Simulation summary

Calculations on cubic perovskite CsCdBr3 in Pm-3m with r²SCAN+rVV10 yield a bulk/shear modulus ratio of 2.06, a speed of sound (longitudinal) of 3.30 km/s, a shear-wave speed c_s of 1.79 km/s, an average sound speed v_avg of 2.00 km/s, a Debye temperature of 185 K and a minimum lattice contribution to the thermal conductivity of 0.37 W/(m·K).

Calculations on α-AgSbS2 in C2/c with r²SCAN yield a bulk/shear modulus ratio of 2.35, a speed of sound (longitudinal) of 2.83 km/s, a shear-wave speed c_s of 1.47 km/s, an average sound speed v_avg of 1.65 km/s, a Debye temperature of 170 K and a minimum lattice contribution to the thermal conductivity of 0.38 W/(m·K).

With r²SCAN+rVV10, we obtain for SnO in Pbcm a bulk/shear modulus ratio of 1.83, a speed of sound (longitudinal) of 2.85 km/s, a shear-wave speed c_s of 1.60 km/s, an average sound speed v_avg of 1.78 km/s, a Debye temperature of 203 K and a minimum lattice contribution to the thermal conductivity of 0.50 W/(m·K). As measured, SnO (P4/nmm) has a Debye temperature of 245 K.

Calculations on YNiGaAl3 in Cmcm with r²SCAN (remark: metallic, and in good metals electrons carry most of the heat) yield a bulk/shear modulus ratio of 1.60, a speed of sound (longitudinal) of 6.05 km/s, a shear-wave speed c_s of 3.53 km/s, an average sound speed v_avg of 3.92 km/s, a Debye temperature of 454 K and a minimum lattice contribution to the thermal conductivity of 1.1 W/(m·K).

Calculations on O4 Se1 Zn1 in Pnma with r²SCAN yield a bulk/shear modulus ratio of 2.04, a speed of sound (longitudinal) of 4.98 km/s, a shear-wave speed c_s of 2.71 km/s, an average sound speed v_avg of 3.03 km/s, a Debye temperature of 389 K and a minimum lattice contribution to the thermal conductivity of 1.1 W/(m·K).

With r²SCAN, we obtain for Cu1 Y8 Zn2 in C2/m (remark: metallic, and in good metals electrons carry most of the heat) a bulk/shear modulus ratio of 2.33, a speed of sound (longitudinal) of 3.96 km/s, a shear-wave speed c_s of 2.07 km/s, an average sound speed v_avg of 2.31 km/s, a Debye temperature of 230 K and a minimum lattice contribution to the thermal conductivity of 0.50 W/(m·K).

Calculations on Ba2 Cl7 Gd1 in P2_1/c with r²SCAN+rVV10 yield a bulk/shear modulus ratio of 2.26, a speed of sound (longitudinal) of 3.75 km/s, a shear-wave speed c_s of 1.98 km/s, an average sound speed v_avg of 2.22 km/s, a Debye temperature of 218 K and a minimum lattice contribution to the thermal conductivity of 0.47 W/(m·K).

With r²SCAN, we obtain for Pd4 Sn12 Y1 in Im-3 (remark: metallic, and in good metals electrons carry most of the heat) a bulk/shear modulus ratio of 5.89, a speed of sound (longitudinal) of 3.56 km/s, a shear-wave speed c_s of 1.33 km/s, an average sound speed v_avg of 1.50 km/s, a Debye temperature of 154 K and a minimum lattice contribution to the thermal conductivity of 0.41 W/(m·K).

With r²SCAN, we obtain for trechmannite AgAsS2 a bulk/shear modulus ratio of 2.38, a speed of sound (longitudinal) of 3.30 km/s, a shear-wave speed c_s of 1.71 km/s, an average sound speed v_avg of 1.92 km/s, a Debye temperature of 203 K and a minimum lattice contribution to the thermal conductivity of 0.47 W/(m·K).

Calculations on O9 Se3 Y2 in P-1 with r²SCAN yield a bulk/shear modulus ratio of 1.85, a speed of sound (longitudinal) of 4.32 km/s, a shear-wave speed c_s of 2.42 km/s, an average sound speed v_avg of 2.69 km/s, a Debye temperature of 323 K and a minimum lattice contribution to the thermal conductivity of 0.83 W/(m·K).

With r²SCAN, we obtain for C3 N6 Sm2 in C2/m a bulk/shear modulus ratio of 2.59, a speed of sound (longitudinal) of 5.80 km/s, a shear-wave speed c_s of 2.93 km/s, an average sound speed v_avg of 3.28 km/s, a Debye temperature of 410 K and a minimum lattice contribution to the thermal conductivity of 1.1 W/(m·K).

Calculations on As1 S3 Si1 in C2/m with r²SCAN+rVV10 yield a bulk/shear modulus ratio of 1.89, a speed of sound (longitudinal) of 3.66 km/s, a shear-wave speed c_s of 2.04 km/s, an average sound speed v_avg of 2.27 km/s, a Debye temperature of 240 K and a minimum lattice contribution to the thermal conductivity of 0.54 W/(m·K).

Calculations on Cu2 F6 Pt1 in C2/c with r²SCAN+rVV10 yield a bulk/shear modulus ratio of 3.22, a speed of sound (longitudinal) of 3.69 km/s, a shear-wave speed c_s of 1.73 km/s, an average sound speed v_avg of 1.95 km/s, a Debye temperature of 251 K and a minimum lattice contribution to the thermal conductivity of 0.74 W/(m·K).

Calculations on Au1 Mg1 Sc2 in P4/mmm with r²SCAN (remark: metallic, and in good metals electrons carry most of the heat) yield a bulk/shear modulus ratio of 1.55, a speed of sound (longitudinal) of 4.89 km/s, a shear-wave speed c_s of 2.88 km/s, an average sound speed v_avg of 3.19 km/s, a Debye temperature of 348 K and a minimum lattice contribution to the thermal conductivity of 0.80 W/(m·K).

With r²SCAN, we obtain for La4 O7 Rh1 in C2/m a bulk/shear modulus ratio of 2.39, a speed of sound (longitudinal) of 5.35 km/s, a shear-wave speed c_s of 2.77 km/s, an average sound speed v_avg of 3.11 km/s, a Debye temperature of 371 K and a minimum lattice contribution to the thermal conductivity of 0.98 W/(m·K).

With r²SCAN, we obtain for Nb1 Rh2 Zr6 in C2/m (remark: metallic, and in good metals electrons carry most of the heat) a bulk/shear modulus ratio of 3.07, a speed of sound (longitudinal) of 4.67 km/s, a shear-wave speed c_s of 2.22 km/s, an average sound speed v_avg of 2.50 km/s, a Debye temperature of 274 K and a minimum lattice contribution to the thermal conductivity of 0.69 W/(m·K).

Calculations on MnRh3As4 in Pm with r²SCAN (remark: metallic, and in good metals electrons carry most of the heat) yield a bulk/shear modulus ratio of 1.90, a speed of sound (longitudinal) of 4.80 km/s, a shear-wave speed c_s of 2.67 km/s, an average sound speed v_avg of 2.98 km/s, a Debye temperature of 354 K and a minimum lattice contribution to the thermal conductivity of 0.90 W/(m·K).

Calculations on In3 Pd1 Sr1 in I4mm with r²SCAN (remark: metallic, and in good metals electrons carry most of the heat) yield a bulk/shear modulus ratio of 2.93, a speed of sound (longitudinal) of 3.46 km/s, a shear-wave speed c_s of 1.68 km/s, an average sound speed v_avg of 1.88 km/s, a Debye temperature of 190 K and a minimum lattice contribution to the thermal conductivity of 0.44 W/(m·K).

With r²SCAN, we obtain for Al3 Pt4 Y1 in R-3m (remark: metallic, and in good metals electrons carry most of the heat) a bulk/shear modulus ratio of 2.16, a speed of sound (longitudinal) of 4.52 km/s, a shear-wave speed c_s of 2.42 km/s, an average sound speed v_avg of 2.70 km/s, a Debye temperature of 314 K and a minimum lattice contribution to the thermal conductivity of 0.79 W/(m·K).

With r²SCAN+U, we obtain for Fe2 K3 O4 in Fdd2 a bulk/shear modulus ratio of 2.03, a speed of sound (longitudinal) of 5.72 km/s, a shear-wave speed c_s of 3.12 km/s, an average sound speed v_avg of 3.48 km/s, a Debye temperature of 411 K and a minimum lattice contribution to the thermal conductivity of 1.0 W/(m·K).

With r²SCAN, we obtain for Ga7Al3 in P-1 (remark: metallic, and in good metals electrons carry most of the heat) a bulk/shear modulus ratio of 3.46, a speed of sound (longitudinal) of 4.08 km/s, a shear-wave speed c_s of 1.86 km/s, an average sound speed v_avg of 2.10 km/s, a Debye temperature of 240 K and a minimum lattice contribution to the thermal conductivity of 0.64 W/(m·K).

Calculations on Cl14 Fe1 Zr6 in Cmce with r²SCAN+rVV10 yield a bulk/shear modulus ratio of 1.64, a speed of sound (longitudinal) of 3.64 km/s, a shear-wave speed c_s of 2.11 km/s, an average sound speed v_avg of 2.34 km/s, a Debye temperature of 236 K and a minimum lattice contribution to the thermal conductivity of 0.50 W/(m·K).

Calculations on CeO(SeO4) in C2/c with r²SCAN yield a bulk/shear modulus ratio of 1.38, a speed of sound (longitudinal) of 3.69 km/s, a shear-wave speed c_s of 2.24 km/s, an average sound speed v_avg of 2.48 km/s, a Debye temperature of 285 K and a minimum lattice contribution to the thermal conductivity of 0.68 W/(m·K).

With r²SCAN, we obtain for Y4Al4O11 in Pm a bulk/shear modulus ratio of 1.64, a speed of sound (longitudinal) of 8.08 km/s, a shear-wave speed c_s of 4.69 km/s, an average sound speed v_avg of 5.20 km/s, a Debye temperature of 704 K and a minimum lattice contribution to the thermal conductivity of 2.0 W/(m·K).

With r²SCAN+rVV10, we obtain for Sb1 Se1 in P-3m1 (remark: metallic, and in good metals electrons carry most of the heat) a bulk/shear modulus ratio of 1.65, a speed of sound (longitudinal) of 3.23 km/s, a shear-wave speed c_s of 1.87 km/s, an average sound speed v_avg of 2.07 km/s, a Debye temperature of 203 K and a minimum lattice contribution to the thermal conductivity of 0.42 W/(m·K).

Calculations on CrRuAs2 in Pmn21 with r²SCAN (remark: metallic, and in good metals electrons carry most of the heat) yield a bulk/shear modulus ratio of 1.79, a speed of sound (longitudinal) of 5.49 km/s, a shear-wave speed c_s of 3.10 km/s, an average sound speed v_avg of 3.45 km/s, a Debye temperature of 412 K and a minimum lattice contribution to the thermal conductivity of 1.0 W/(m·K).

Calculations on Cu1 Ni1 Si2 Sr1 in I-4m2 with r²SCAN (remark: metallic, and in good metals electrons carry most of the heat) yield a bulk/shear modulus ratio of 1.69, a speed of sound (longitudinal) of 5.65 km/s, a shear-wave speed c_s of 3.25 km/s, an average sound speed v_avg of 3.61 km/s, a Debye temperature of 419 K and a minimum lattice contribution to the thermal conductivity of 1.0 W/(m·K).

With r²SCAN, we obtain for Ag1 Au1 In2 Pd2 Zr2 in P-4m2 (remark: metallic, and in good metals electrons carry most of the heat) a bulk/shear modulus ratio of 5.01, a speed of sound (longitudinal) of 4.10 km/s, a shear-wave speed c_s of 1.63 km/s, an average sound speed v_avg of 1.84 km/s, a Debye temperature of 207 K and a minimum lattice contribution to the thermal conductivity of 0.58 W/(m·K).

With r²SCAN, we obtain for Ga1 N1 Nb2 in P6_3/mmc (remark: metallic, and in good metals electrons carry most of the heat) a bulk/shear modulus ratio of 1.93, a speed of sound (longitudinal) of 6.66 km/s, a shear-wave speed c_s of 3.69 km/s, an average sound speed v_avg of 4.11 km/s, a Debye temperature of 510 K and a minimum lattice contribution to the thermal conductivity of 1.4 W/(m·K).

With r²SCAN, we obtain for Co1 Cr1 Ir1 Mo1 in Pmmm (remark: metallic, and in good metals electrons carry most of the heat) a bulk/shear modulus ratio of 1.72, a speed of sound (longitudinal) of 5.43 km/s, a shear-wave speed c_s of 3.10 km/s, an average sound speed v_avg of 3.45 km/s, a Debye temperature of 434 K and a minimum lattice contribution to the thermal conductivity of 1.2 W/(m·K).

Calculations on SrHAsO4·H2O in Pbca with r²SCAN yield a bulk/shear modulus ratio of 2.22, a speed of sound (longitudinal) of 4.98 km/s, a shear-wave speed c_s of 2.64 km/s, an average sound speed v_avg of 2.95 km/s, a Debye temperature of 393 K and a minimum lattice contribution to the thermal conductivity of 1.1 W/(m·K).

Calculations on Pd1 Rh1 Sn2 Sr1 in P4/nmm with r²SCAN (remark: metallic, and in good metals electrons carry most of the heat) yield a bulk/shear modulus ratio of 2.55, a speed of sound (longitudinal) of 4.15 km/s, a shear-wave speed c_s of 2.11 km/s, an average sound speed v_avg of 2.36 km/s, a Debye temperature of 249 K and a minimum lattice contribution to the thermal conductivity of 0.58 W/(m·K).